First-principles data

Within rev-vdW-DF2, Mo(NH)(PF3)3 bound to the (001) face of β-Mo2N terminated by both molybdenum and nitrogen (remark: some starts fell apart, so it may be short-lived) is found to have a nearest-neighbour Mo_ads–N_surf distance of 2.09 Å, a shortest bond between an Mo atom of the adsorbate and an Mo atom of the surface of 2.88 Å, a nearest-neighbour F_ads–Mo_surf distance of 2.33 Å, a nearest-neighbour N_ads–Mo_surf distance of 2.09 Å, a d_max(Mo-P) within the adsorbate of 2.33 Å and a d_max(F-P) within the adsorbate of 1.71 Å.
MoF6 adsorbed on a β-Si3N4(0001) surface terminated with 6.0 NH2 nm⁻² and 6.0 NH nm⁻² (coverage 0.67 per nm², intact) was studied in r2SCAN+rVV10 (remark: the gap nearly closes, so it's sensitive to the cell and method; at best metastable, as a reacted form is lower in r2SCAN+rVV10), where its shortest interfacial Mo-N bond, adsorbate Mo to substrate N equals 2.23 Å, its shortest H···F hydrogen-bond distance (surface N-H donor) equals 2.15 Å and its largest change in Mo-F bond length on adsorption equals 0.054 Å.